## Sr2ZnN2(001) covered by Pt(100)
r²SCAN+rVV10 results
d_min (film–substrate): 2.11 Å
interface dipole barrier: 4.53 eV

## SiB3(010) covered by HoRh(100)
r²SCAN+rVV10 results
d_min (film–substrate): 2.16 Å
interface dipole barrier: -0.612 eV

## Mg2PN3(100) covered by VN(100)
r²SCAN+rVV10 results
d_min (film–substrate): 2.32 Å
interface dipole barrier: 1.35 eV

## Pm-3m RuAl(110) on F-43m InAs(110)
r²SCAN+rVV10 results
d_min (film–substrate): 2.39 Å
interface dipole barrier: 0.484 eV

## Ba4Sb2O(001) covered by Au(111)
r²SCAN+rVV10 results
d_min (film–substrate): 2.78 Å
interface dipole barrier: 2.34 eV

## LaBO3(101) covered by Zr(10-10)
r²SCAN+rVV10 results
d_min (film–substrate): 2.35 Å
interface dipole barrier: 2.08 eV

## RbLaS2(10-14) covered by Co2Si(101), coincidence cell 2
r²SCAN+rVV10 results
d_min (film–substrate): 2.21 Å
interface dipole barrier: 2.65 eV

## Ta2O5(100) covered by NbTe2(20-1)
r²SCAN+rVV10 results
d_min (film–substrate): 3.19 Å
interface dipole barrier: -0.194 eV

## tetragonal PbTiO3(100) covered by Ti2O3(11-20)
r²SCAN+rVV10 results
d_min (film–substrate): 1.87 Å
interface dipole barrier: 0.412 eV

## TlInS2(0001) covered by NiSb(0001)
r²SCAN+rVV10 results
d_min (film–substrate): 2.24 Å
interface dipole barrier: 1.29 eV

## Fm-3m Pt(100) on I41/amd In2S3(001)
r²SCAN+rVV10 results
d_min (film–substrate): 2.30 Å
interface dipole barrier: 1.09 eV

## tetragonal GeO2(100) covered by hexagonal NbN(10-10)
r²SCAN+rVV10 results
d_min (film–substrate): 2.05 Å
interface dipole barrier: -1.16 eV